- SnB₂VO₆ in R-3, rhombohedral, -0.8% uniaxial strain along [0001]: PBEsol+DMFT max. long-lived d moment (PM state) 0.995 μ_B, largest instantaneous d-shell moment m_inst 1.527 μ_B
- RhCo₆Pt in P4/mmm, tetragonal, -3% biaxial strain in the (100) plane: PBEsol c 6.968 Å, D_calc 11.93 g cm⁻³, average nearest-neighbor distance 2.460 Å, shortest Rh–X distance (X in the first shell) 2.449 Å, longest Rh–neighbour distance in the first coordination sphere 2.554 Å, strain along the (100) plane normal 3.497 %
- MnSi₆ in Cmcm, orthorhombic, on the lattice of MnAl6: optB86b-vdW density of states N(E) averaged over approximately EF ± 0.4 eV 0.604 states/eV per atom, spin polarization near EF 0.63 %, largest local spin magnetic moment μ_spin 1.349 μ_B
- C₆H₃F₃ in C2/c, monoclinic, at 1 GPa: HSE06+D3 CBM effective mass 2.70 mₑ
- C₁₈H₁₀S₄ in P-1, triclinic, at 8 GPa: r2SCAN+rVV10 average volume per atom 9 Å³ per atom
- MnPd₂Ga in Fm-3m, cubic: MACE-MPA-0 (machine-learned potential) E_form -0.5 eV/atom; vs experiment: formation enthalpy -218 kJ/mol (L21)
- Zr₂TiRh₃ in Immm, orthorhombic: PET-OMat-S (machine-learned potential) lowest zone-centre optic mode frequency (negative when imaginary) 83.90 cm-1
- Ta₆InBi in Pm-3, cubic: PET-MAD-S 1.6 (machine-learned potential) (remark: without LO-TO splitting) maximum zone-center phonon frequency (no LO-TO splitting) 192 cm-1
- Ti2Nb4Mo8AlAg in C2/m, -1.6% uniaxial strain along [100]: HSE06 density of states N(E) averaged over approximately EF ± 0.4 eV 0.743 states/eV per atom, elastic strain energy 2.956 meV atom⁻¹, uniaxial normal stress (compression negative) -3.676 GPa
- Zr₃TiAs₄ in P3m1, trigonal, at 7.5 GPa: PBEsol density of states N(E) averaged over approximately EF ± 0.2 eV 0.305 states/eV per atom
- Ba₂CoZnN in P4/mmm, tetragonal: r²SCAN E_form -0.3 eV/atom
- CaCdGa₃ in I-4m2, tetragonal: PBEsol (remark: without LO-TO splitting) maximum zone-center phonon frequency (no LO-TO splitting) 249 cm-1
- Pb₂MgCdSn₂Se₆ in C2, monoclinic, -0.5% biaxial strain in the (010) plane: HSE06 longest Se–neighbour distance in the first coordination sphere 3.193 Å, strain along the (010) plane normal 0.397 %
- Cd₂Zn₃SSe₄ in R3m, rhombohedral: PBEsol CBM effective mass 0.08 mₑ
- Ge₃Se in Cmcm, orthorhombic: r²SCAN average volume per atom 21 Å³ per atom
- Mn₂Al₂Si in P-3m1, trigonal: HSE06 net magnetic moment μ 1.3 μB/atom
- Ge₂SeTe, freestanding sheet, -1.5% biaxial strain in its plane: PET-OMAD-S (machine-learned potential) lowest zone-centre optic mode frequency (negative when imaginary) 63.00 cm-1
- PbSn₄Se₅ in C2/m, monoclinic, +2.4% biaxial strain in the (001) plane, other dimensions held: SevenNet-l3i5 (machine-learned potential) elastic strain energy 10.67 meV atom⁻¹, mean biaxial stress (tension positive) 2.381 GPa
- Ag₂CuPS₄ in Ama2, orthorhombic: r²SCAN CBM effective mass 0.23 mₑ
- KTlZn2Bi2 in P-3m1: SevenNet-l3i5 (machine-learned potential) lowest zone-centre optic mode frequency (negative when imaginary) 25.95 cm-1
- Ni₃Rh₃Al₂ in Pmmm, orthorhombic, on the lattice of Pt3Rh3Al2: HSE06 calculated bandgap 0.0 eV
- BaSrCaPbSe₄ in P-1, triclinic, P-1 order: HSE06 E_form -1.8 eV/atom
- AgTeS₂ in Pmn2₁, orthorhombic, at 1 GPa: PBEsol calculated bandgap 0.0 eV
- LuInSn₂ in P4/nmm, tetragonal: HSE06 (remark: doubtful: it includes the strain energy of another functional's geometry) E_form -0.4 eV/atom
- In₂B₂PAs₃ in Cm, monoclinic, -0.75% biaxial strain in the (010) plane: PBEsol elastic strain energy 1.280 meV atom⁻¹, mean biaxial stress (tension positive) -1.360 GPa
- BeCdSiO₄ in I-4, tetragonal, on the lattice of BeCdGeO4: PBEsol+D3(BJ) (remark: doubtful) directionally averaged hole effective mass (harmonic mean) 3.792 mₑ
- LuHI2 in P63/mmc: rev-vdW-DF2+SOC CBM effective mass 0.60 mₑ
- Hf₂CrZn in P4/mmm, tetragonal: r²SCAN bulk modulus B 130 GPa
- Cs₃KAg₂Sb₂ in Pm, monoclinic: LDA E_form -0.4 eV/atom
- Bi₂WO₆ in Aea2, orthorhombic, -1% biaxial strain in the (100) plane: PBEsol directionally averaged hole effective mass (harmonic mean) 4.579 mₑ, elastic strain energy 1.129 meV atom⁻¹, mean biaxial stress (tension positive) -1.364 GPa
- ZrFeCo4 in F-43m: r²SCAN average volume per atom 13 Å³ per atom
- Ta₄Ti₅ in I4/mmm, tetragonal: LDA (VWN) density of states N(E) averaged over approximately EF ± 0.2 eV 1.908 states/eV per atom